Calculated properties

compound, symmetry, functional, result
BiGa(SeO3)3, P212121, DFT-r2SCAN, gallium 4p occupation number per atom 0.8; normalized first moment of the occupied Ga 4p projected density of states about the VBM -4.76 eV; selenium 4p occupation number per atom 2.1; normalized first moment of the occupied Se 4p projected density of states about the VBM -4.68 eV; oxygen 2p occupation number per atom 4.9; normalized first moment of the occupied O 2p projected density of states about the VBM -2.63 eV
Ce2Rh3Sn5, Cmc21, DFT-r2SCAN, cerium 5d occupation number per atom 2.3; mean energy of the filled cerium 5d states measured from the Fermi level -2.60 eV; cerium 4f occupation number per atom 1.1; mean energy of the filled cerium 4f states measured from the Fermi level -0.40 eV; rhodium 4d occupation number per atom 8.4; mean energy of the filled rhodium 4d states measured from the Fermi level -2.44 eV
Ca2MnGa3, Cmcm, DFT-r2SCAN, manganese 3d occupation number per atom 5.5; mean energy of the filled manganese 3d states measured from the Fermi level -3.34 eV; gallium 4s occupation number per atom 1.3; mean energy of the filled gallium 4s states measured from the Fermi level -6.31 eV; gallium 4p occupation number per atom 2.7; mean energy of the filled gallium 4p states measured from the Fermi level -2.60 eV
Na2CeBiSe4, P2/m, r2SCAN+rVV10, cerium 5d occupation number per atom 1.8; cerium 4f occupation number per atom 1.2; normalized first moment of the occupied Ce 4f projected density of states about the VBM -0.27 eV; bismuth 6s occupation number per atom 2.0; normalized first moment of the occupied Bi 6s projected density of states about the VBM -11.13 eV; bismuth 6p occupation number per atom 2.2
Hf2ZrCu4Ge4, Immm, DFT-r2SCAN, germanium 4s occupation number per atom 1.4; mean energy of the filled germanium 4s states measured from the Fermi level -10.02 eV; germanium 4p occupation number per atom 3.3; mean energy of the filled germanium 4p states measured from the Fermi level -4.16 eV
Fr2PtI6, Fm-3m, r2SCAN+rVV10, platinum 5d occupation number per atom 8.7; normalized first moment of the occupied Pt 5d projected density of states about the VBM -3.56 eV; iodine 5p occupation number per atom 5.3; normalized first moment of the occupied I 5p projected density of states about the VBM -1.54 eV
Sr2AuZnSn2, P-6m2, DFT-r2SCAN, gold 5d occupation number per atom 9.7; mean energy of the filled gold 5d states measured from the Fermi level -4.50 eV; zinc 3d occupation number per atom 10; mean energy of the filled zinc 3d states measured from the Fermi level -7.30 eV; tin 5s occupation number per atom 1.7; mean energy of the filled tin 5s states measured from the Fermi level -7.09 eV
C22H28N2O2S2, C2, r2SCAN+rVV10, nitrogen 2p occupation number per atom 3.4; normalized first moment of the occupied N 2p projected density of states about the VBM -3.79 eV; sulfur 3p occupation number per atom 3.9; normalized first moment of the occupied S 3p projected density of states about the VBM -2.93 eV
Pd12Ga3Sb, P4/mmm, DFT-r2SCAN, palladium 4d occupation number per atom 9.3; mean energy of the filled palladium 4d states measured from the Fermi level -2.73 eV; gallium 4s occupation number per atom 1.2; mean energy of the filled gallium 4s states measured from the Fermi level -6.37 eV; gallium 4p occupation number per atom 1.9; mean energy of the filled gallium 4p states measured from the Fermi level -3.80 eV
FeRhPdCu, F-43m, DFT-r2SCAN, iron 3d occupation number per atom 6.4; mean energy of the filled iron 3d states measured from the Fermi level -3.59 eV; rhodium 4d occupation number per atom 8.5; mean energy of the filled rhodium 4d states measured from the Fermi level -2.37 eV; palladium 4d occupation number per atom 9.3; mean energy of the filled palladium 4d states measured from the Fermi level -3.31 eV
Mg2ZrRh3, P-3m1, DFT-r2SCAN, zirconium 4d occupation number per atom 2.9; mean energy of the filled zirconium 4d states measured from the Fermi level -3.01 eV; rhodium 4d occupation number per atom 8.6; mean energy of the filled rhodium 4d states measured from the Fermi level -2.44 eV
Hf4SiC2P, P-6m2, DFT-r2SCAN, hafnium 5d occupation number per atom 3.0; silicon 3p occupation number per atom 2.8; mean energy of the filled silicon 3p states measured from the Fermi level -2.86 eV; carbon 2p occupation number per atom 3.3; mean energy of the filled carbon 2p states measured from the Fermi level -3.49 eV; phosphorus 3p occupation number per atom 3.8
Na2PtSe2, Cmc21, DFT-r2SCAN, platinum 5d occupation number per atom 8.8; normalized first moment of the occupied Pt 5d projected density of states about the VBM -2.67 eV; selenium 4p occupation number per atom 4.8; normalized first moment of the occupied Se 4p projected density of states about the VBM -2.85 eV
La2Ag3In5, Cmc21, DFT-r2SCAN, indium 5s occupation number per atom 1.2; mean energy of the filled indium 5s states measured from the Fermi level -5.59 eV; indium 5p occupation number per atom 2.1; mean energy of the filled indium 5p states measured from the Fermi level -2.58 eV
Fe2Cl13, P-1, r2SCAN+U+rVV10, iron 3d occupation number per atom 5.9; normalized first moment of the occupied Fe 3d projected density of states about the VBM -5.86 eV; chlorine 3p occupation number per atom 5.2; normalized first moment of the occupied Cl 3p projected density of states about the VBM -2.30 eV
VCoAs, Pnma, DFT-r2SCAN, arsenic 4p occupation number per atom 3.8; normalized first moment of the occupied As 4p projected density of states about the VBM -5.14 eV
platinic sulfate (Pt(SO4)2), P21/c, r2SCAN+rVV10, platinum 5d occupation number per atom 7.8; normalized first moment of the occupied Pt 5d projected density of states about the VBM -3.72 eV; sulfur 3p occupation number per atom 1.3; normalized first moment of the occupied S 3p projected density of states about the VBM -6.27 eV; oxygen 2p occupation number per atom 4.7; normalized first moment of the occupied O 2p projected density of states about the VBM -3.28 eV
V5RuGa2, P-4m2, DFT-r2SCAN, vanadium 3d occupation number per atom 4.0; mean energy of the filled vanadium 3d states measured from the Fermi level -1.51 eV; ruthenium 4d occupation number per atom 7.3; mean energy of the filled ruthenium 4d states measured from the Fermi level -2.85 eV; gallium 4s occupation number per atom 1.2; mean energy of the filled gallium 4s states measured from the Fermi level -7.37 eV
Cu3Mo2O9, Pnma, r2SCAN+U, copper 3d occupation number per atom 9.1; normalized first moment of the occupied Cu 3d projected density of states about the VBM -3.09 eV; molybdenum 4d occupation number per atom 3.4; normalized first moment of the occupied Mo 4d projected density of states about the VBM -4.15 eV; oxygen 2p occupation number per atom 4.9; normalized first moment of the occupied O 2p projected density of states about the VBM -2.72 eV
BiPt2Se3, P-3m1, r2SCAN+rVV10, selenium 4p occupation number per atom 4.3; mean energy of the filled selenium 4p states measured from the Fermi level -4.19 eV
C36H30Cl4O2P2Ti, P-1, r2SCAN+rVV10, phosphorus 3p occupation number per atom 1.8; normalized first moment of the occupied P 3p projected density of states about the VBM -5.57 eV; oxygen 2p occupation number per atom 4.9; normalized first moment of the occupied O 2p projected density of states about the VBM -3.77 eV; chlorine 3p occupation number per atom 5.5; normalized first moment of the occupied Cl 3p projected density of states about the VBM -1.17 eV
Hf4Zr3In, Immm, DFT-r2SCAN, indium 5p occupation number per atom 2.6; mean energy of the filled indium 5p states measured from the Fermi level -2.33 eV
Sc3RhPt2, Cmmm, DFT-r2SCAN, scandium 3d occupation number per atom 1.8; mean energy of the filled scandium 3d states measured from the Fermi level -3.01 eV; rhodium 4d occupation number per atom 8.5; mean energy of the filled rhodium 4d states measured from the Fermi level -2.79 eV; platinum 5d occupation number per atom 9.0; mean energy of the filled platinum 5d states measured from the Fermi level -3.95 eV
Ba2PtAu3Ge4, P-4m2, DFT-r2SCAN, barium 5p occupation number per atom 6.0; mean energy of the filled barium 5p states measured from the Fermi level -13.44 eV; platinum 5d occupation number per atom 9.1; mean energy of the filled platinum 5d states measured from the Fermi level -3.19 eV; gold 5d occupation number per atom 9.6; mean energy of the filled gold 5d states measured from the Fermi level -5.09 eV